HSE06+D3(BJ)//r2SCAN+rVV10 predicts that a single Pb adatom on Si(100)-(2×1), with one Cl on each dimer atom (remark: the same calculation in r2SCAN+rVV10 missed its lab check on metal adatoms; the adatom is metastable, as it's lower once it enters or rearranges the surface; may depend on the cell and k-mesh) has an atomic adsorption energy with respect to the isolated atom (negative means binding) of -1.655 eV.
r2SCAN ΔSCF on HSE06 geometries predicts that a Ga atom (bonded to 2 O at 1.87 to 2.07 Å and 2 N at 1.96 to 1.97 Å; 2.6 Å from the defect's centre; 0.5 Å into the GaN from the interface at the Ga face (0001) of GaN) at an N vacancy with added 2 F (charge +1; 1.1 Å into the GaN from the interface at the Ga face (0001) of GaN) in a stack of Al₂O₃ on (0001) GaN (remark: atoms' shifts narrowly missed their lab check; one small model of the interface; the glass has partly ordered; includes a wider rearrangement of the stack) has a Ga 2p core-level shift (CLS) from the mean binding energy inside the GaN in the absence of the defect of 1.16 eV.
LAK on r2SCAN geometries gives an O atom (bonded to 4 In; 2.86 Å from the defect) at an O vacancy (charge 0; the missing O was bonded to 3 In and 1 Ga; nearest metals In at 1.7 Å, Ga at 1.8 Å, In at 2.2 Å, In at 2.6 Å and Ga at 3.0 Å) in a-InGaO (In:Ga = 1:1) (remark: such values missed their lab check; a learned potential made the glass) a nuclear quadrupole coupling constant C_Q of ¹⁷O of -2.96 MHz.
RPBE ΔSCF on r2SCAN+rVV10 geometries gives a Hf atom (bonded to H, 6 C and 2 Cl, and to 3 Ru of the surface) of intact adsorbed HfCp2Cl2 on bare Ru(0001) (coverage 0.99 per nm²) (remark: not checked against measurements; partly dissociated, with a bond stretched by over 18%; less sure for a transition metal in a compound) a core-level Hf 4f7/2 binding-energy shift (relative to Hf bonded to 2 Cl and 10 C in gaseous HfCp2Cl2, after adding the adsorbate-free surface's work function) of -1.67 eV.